First-principles data

| compound | case | method | remark | result |
|---|---|---|---|---|
| Bi_4 cluster on 1L-MoSe₂ | most stable structure located, not reacted with the substrate | rev-vdW-DF2 | the same calculation in r2SCAN+rVV10 missed its lab check | energy released per atom when isolated adatoms aggregate into the cluster (positive if exothermic) 2.01 eV; energy required to detach a single atom from the cluster onto the bare surface as an isolated adatom 3.25 eV; average binding energy per atom of the supported cluster, free-atom reference (positive = bound) 2.41 eV; dissociation energy into adsorbed 2-atom and 2-atom clusters 2.89 eV |
| Mg_4/O-TiN(111) (full O layer on the next N sites) | most stable structure located, not reacted with the substrate | RPBE | the same calculation in r2SCAN+rVV10 missed its lab check; an idealized termination | energy released per atom when isolated adatoms aggregate into the cluster (positive if exothermic) -0.35 eV; energy required to detach a single atom from the cluster onto the bare surface as an isolated adatom -0.76 eV; energy per atom above the bulk-metal reference -0.36 eV; average binding energy per atom of the supported cluster, free-atom reference (positive = bound) 1.69 eV; dissociation energy into adsorbed 2-atom and 2-atom clusters -0.50 eV |
| Zn5 on S-deficient monolayer MoS₂ (freestanding, one S vacancy per 16 top S sites) | most stable structure located, not reacted with the substrate | DFT (PBEsol) | the same calculation in r2SCAN+rVV10 missed its lab check; each separated part has a vacancy of its own | energy released per atom when isolated adatoms aggregate into the cluster (positive if exothermic) -0.07 eV; energy required to detach a single atom from the cluster onto the bare surface as an isolated adatom 0.18 eV; dissociation energy into adsorbed 3-atom and 2-atom clusters -0.15 eV |
| supported Au_5 cluster on bare RuAl(110) | most stable structure located, not reacted with the substrate | RPBE | the same calculation in r2SCAN+rVV10 missed its lab check | energy released per atom when isolated adatoms aggregate into the cluster (positive if exothermic) 0.07 eV; energy per atom above the bulk-metal reference -0.29 eV; average binding energy per atom of the supported cluster, free-atom reference (positive = bound) 2.75 eV; dissociation energy into adsorbed 3-atom and 2-atom clusters 0.08 eV |
| Mg_4/β-Mo₂N(001) (bare surface) | most stable structure located, not reacted with the substrate | RPBE | the same calculation in r2SCAN+rVV10 missed its lab check; a larger cell may hold a lower, longer shape | energy released per atom when isolated adatoms aggregate into the cluster (positive if exothermic) 0.35 eV; energy required to detach a single atom from the cluster onto the bare surface as an isolated adatom 0.62 eV; energy per atom above the bulk-metal reference -0.17 eV; average binding energy per atom of the supported cluster, free-atom reference (positive = bound) 1.50 eV; dissociation energy into adsorbed 2-atom and 2-atom clusters 0.76 eV |
| Rh6 cluster on a (101)-oriented α-cristobalite SiO₂ substrate with NH₂ at an areal density of 4.9 nm⁻² | most stable structure located, not reacted with the substrate | HSE06+D3(BJ)//r²SCAN+rVV10 | the same calculation in r2SCAN+rVV10 missed its lab check; may include a change of the surface itself; the surface is metastable, as it has a lower form | energy released per atom when isolated adatoms aggregate into the cluster (positive if exothermic) 0.69 eV; average binding energy per atom of the supported cluster, free-atom reference (positive = bound) 2.70 eV |
| supported Mn_5 cluster on bare ZrN(100) | most stable structure located, not reacted with the substrate | r²SCAN+rVV10 | this method missed its lab check | energy released per atom when isolated adatoms aggregate into the cluster (positive if exothermic) 0.67 eV; energy required to detach a single atom from the cluster onto the bare surface as an isolated adatom 1.00 eV; average binding energy per atom of the supported cluster, free-atom reference (positive = bound) 2.79 eV; dissociation energy into adsorbed 3-atom and 2-atom clusters 1.68 eV |
| supported Sn_6 cluster on bare GaAs(110) | most stable structure located, not reacted with the substrate | r²SCAN+rVV10 | this method missed its lab check; the flat form isn't level | energy released per atom when isolated adatoms aggregate into the cluster (positive if exothermic) 0.53 eV; energy required to detach a single atom from the cluster onto the bare surface as an isolated adatom 0.86 eV; average binding energy per atom of the supported cluster, free-atom reference (positive = bound) 3.19 eV; dissociation energy into adsorbed 4-atom and 2-atom clusters 1.19 eV; dissociation energy into adsorbed 3-atom and 3-atom clusters 1.43 eV |